r²SCAN run on low-density non-crystalline InGaZnO4 (mass density 4.75 g/cm³), Ga atom (bonded to 4 O; 3.92 Å from the defect) at an O vacancy (charge 0; the missing O was bonded to 1 Ga and 2 Zn; nearest metals Ga at 1.5 Å, Zn at 1.7 Å, Zn at 2.8 Å, In at 3.1 Å and Ga at 3.6 Å) (remark: not checked against measurements; a learned potential made the glass; with the core hole its sign may differ) finished: initial-state Ga 1s core-level shift (CLS) from the mean Ga binding energy in the defect-free film = 0.12 eV, defect-induced initial-state shift in the Ga 1s binding energy of the same atom = -0.10 eV
r²SCAN run on amorphous form of Ga2O3, Ga atom (bonded to 5 O; to 4 O without the defect; 3.35 Å from the defect) at an O vacancy (charge 0; the missing O was bonded to 3 Ga; nearest metals Ga at 1.2 Å, Ga at 1.9 Å, Ga at 2.5 Å, Ga at 3.3 Å and Ga at 3.4 Å) (remark: not checked against measurements; a learned potential made the glass; includes a lasting rearrangement of the glass; with the core hole its sign may differ) finished: initial-state Ga 1s core-level shift (CLS) from the mean Ga binding energy in the defect-free film = 0.59 eV, defect-induced initial-state shift in the Ga 1s binding energy of the same atom = 0.40 eV